First-principles data

[DFT (r2SCAN)] monoclinic HfO₂, C_O-In_Hf, charge +3, on the O site with 3 Hf at 2.04 to 2.14 Å, atom: O with 1 C at 1.40 Å and 2 Hf at 2.13 to 2.18 Å, 1.4 Å from the defect: ground-state q_Bader(O) = -1.26 e, defect-induced change in the Bader charge on oxygen = 0.03 e
[PBEsol on HSE06 geometries] A-La₂O₃, Ge_La-Ge_La, charge +1, spin 1/2, about C1 symmetry, nucleus: Ge with 4 O at 1.75 to 1.79 Å, part of the defect, 3.76 Å from the atom with the most spin (remark: this charge is never the stable one; the isotropic part lacks core polarization): isotropic component of the germanium-73 hyperfine tensor = -1.02 MHz, ⁷³Ge dipolar hyperfine constant T (A∥ = a_iso + 2T) = -0.15 MHz
[DFT (PBEsol)] amorphous SiO₂ surface with 4.1 OH groups per nm², band of the C-H stretch of CH bonded to two C and Hf (5 modes per cell) at the reacting site before the step O-H* + (O)2Hf(C5H5)(NMe2)* → (O)3Hf(C5H5)* + HNMe2 (earlier: HfCp(NMe2)3 binds at O-H and loses NMe2 as HNMe2, then the grafted group loses NMe2 as HNMe2 to another O-H), A_cell = 1.5 nm² (remark: such values missed their lab check in r2SCAN+rVV10; one small patch, and a learned potential made the glass): harmonic vibrational frequency (intensity-weighted average) = 3146 cm-1
[LAK on r2SCAN geometries] amorphous ternary oxide containing indium and gallium in a mole ratio of 2 to 1, O atom (bonded to 3 In at 2.05 to 2.17 Å), defect-free, melt-quenched sample 6 (remark: such values missed their lab check; a learned potential made the glass): ¹⁷O quadrupolar coupling constant C_Q = 3.30 MHz
[DFT (r2SCAN)] amorphous mixed oxide of indium, gallium and zinc in the atomic proportions 4:1:1, O atom (bonded to 4 In; 3.31 Å from the defect) at an O vacancy (charge +2; the missing O was bonded to 2 In and 1 Ga; nearest metals Ga at 2.2 Å, In at 2.3 Å, In at 2.4 Å, Zn at 3.0 Å and In at 3.0 Å) (remark: not checked against measurements; a learned potential made the glass; includes a lasting rearrangement of the glass; without the cell's charged background, about 0.2 eV higher per unit of positive charge; with the core hole its sign may differ): O 1s BE shift (initial state only) vs. mean O BE of the defect-free film = -0.04 eV, O 1s binding energy shift without final-state effects, relative to the same atom in the absence of the defect = 0.13 eV
[LAK ΔSCF on r2SCAN geometries] amorphous ternary oxide containing gallium and zinc in a mole ratio of 2 to 1, O atom (neighbours Ga at 1.88 Å (which has 4 O), Zn at 2.01 Å (4 O), Zn at 2.03 Å (4 O), Zn at 2.03 Å (4 O)), defect-free, melt-quenched sample 4 (remark: not checked against measurements; a learned potential made the glass): EB(O 1s) − ⟨EB(O 1s, defect-free film)⟩ = 0.23 eV
[TASK on r2SCAN+rVV10 geometries] HfS2 (P-3m1) with As on 2.08% of the S sites (6.2×10²⁰ cm⁻³), bulk layered crystal, periodic array of neutral dopants, at the undoped r2SCAN+rVV10 lattice, no spin-orbit coupling (remark: not checked against measurements; the valence band edge is ill-defined): calculated mean energy of the second-lowest minority-spin in-gap impurity band relative to the VBM = 0.88 eV, calculated second-lowest minority-spin in-gap impurity band bottom relative to the VBM = 0.83 eV, calculated maximum energy of the second-lowest minority-spin in-gap impurity band above the VBM = 0.92 eV, electron occupancy of the next-to-lowest minority-spin impurity band in the gap = 0.0 %, As share of the second-lowest minority-spin impurity band in the gap = 37 %, weight of the second-lowest minority-spin in-gap impurity band on the atoms neighboring As = 23 %
[rev-vdW-DF2] Rh(CH2CHCHCH)Cp adsorbed on Rh(100) (remark: this method missed its lab check; an adsorbate's ring lies on the surface, and has nearly left its metal): formation energy E_f with respect to solid rhodium and gaseous CH₄ and H₂ = 7.08 eV
[r2SCAN+rVV10] amorphous InGaZnO₄ surface with 6.9 OH groups per nm², band of the bend of OH bonded to Ga and W (the highest in wavenumber of 3 such; 2 modes per cell) at the reacting site after the step O-WF5* + H2O → O-WF4(OH)* + HF (earlier: WF6 binds at O-H and loses F as HF), A_cell = 1.2 nm² (remark: such values missed their lab check in r2SCAN+rVV10; one small patch, and a learned potential made the glass; the product may have lower forms): harmonic vibrational frequency (intensity-weighted average) = 942 cm-1, harmonic wavenumber with deuterium substituted for hydrogen = 744 cm-1
[PBEsol ΔSCF on r2SCAN+rVV10 geometries] bare Ge(100), with buckled dimers (p(2×2)), surface Ge atom (bonded to H and 3 Ge; 0.7 Å below the adsorbate-free surface's top heavy atom) beside intact adsorbed SiH3(NiPr2), coverage 0.78 per nm² (remark: its lab check passed, but had no case like this; a 3p hole stands in for the 3d one): Ge 3d5/2 BE (vs. E_vac of the adsorbate-free surface, one-point calibration to experiment) = 34.09 eV, Ge 3d5/2 core-level shift with respect to the substrate line = 0.26 eV
[r2SCAN with half a core hole] amorphous mixed oxide of indium, gallium and zinc in the atomic proportions 1:4:1, O atom (neighbours Ga at 1.85 Å (which has 4 O), Zn at 1.97 Å (4 O), Ga at 2.09 Å (5 O), In at 2.21 Å (5 O)), defect-free, melt-quenched sample 5, broadened by 1 eV, energy scale aligned to the experimental peak of ZnO (remark: not checked against measurements; a learned potential made the glass): absolute height of the 1st of 2 peaks in the oxygen K-edge absorption spectrum = 1.27 Mb, σ_peak (O K-edge, 2nd of 2 peaks) = 0.90 Mb
[hybrid DFT (HSE06)] hafnon (HfO₄Si), La_Hf-Y_Hf, most stable geometry for each charge state (remark: not checked against measurements): relaxation volume in charge state 0 = 27.2 Å^3
[B3LYP-D4/C-PCM] second intermediate in the aqueous cleavage of the Si-N bond of Si(OSiH3)(NH2)2-NHSiH3 (a cluster model of silicon oxynitride) by HO2⁻ (keeping its O-O bond), 3 further explicit waters, etchant at 1 mol/L, associative path; at this point: adduct: Si-N bond distance (bond to the leaving group) = 2.088 Å
[DFT (PBEsol)] 4-atom niobium cluster on the (111) surface of iridium, minimum-energy configuration found, non-reacted with the surface (remark: the same calculation in r2SCAN+rVV10 missed its lab check): energy released per atom when isolated adatoms aggregate into the cluster (positive if exothermic) = -0.30 eV, ΔE for detaching one adatom to infinite separation on the surface = -0.30 eV, energy per atom relative to the bulk metal = 0.22 eV, E_frag (2 + 2 atoms, fragments adsorbed) = -0.21 eV
[DD-r2SCAN] monoclinic Ga₂O₃, Se_O center, O site surrounded by 3 Ga atoms averaging 1.91 Å away, m_tot(q = +1) = 1 μB, m_tot(q = 0) = 0 μB (remark: one charge is never the lowest (negative U)): ε(+/0) − Ev = 2.09 eV, Ec − ε(+/0) = 3.45 eV
[PBEsol ΔSCF on r2SCAN+rVV10 geometries] bare W(110) slab, C atom (in C2H6Al; bonded to 3 H and Al) of the adsorbed product of the step AlHMe2 → AlMe2* + H*, θ = 0.88 nm⁻² (remark: its lab check passed, but had no case like this; the product may have lower forms): C 1s BE (vs. EF, one-point calibration to experiment) = 283.29 eV